Calculated properties

1. Br$_{2}$ adsorbed on the hydroxylated anatase TiO$_{2}$ (001) surface (4.7 terminal OH nm⁻²), not dissociated, surface concentration 0.78E14 cm-2: r²SCAN+rVV10 (remark: the real surface's reconstruction is left out) closest bonding distance of adsorbate Br to surface O 2.51 Å, shortest H···Br hydrogen-bond distance (surface O-H donor) 2.51 Å, largest-magnitude change in Br-Br bond length on adsorption (signed) 0.054 Å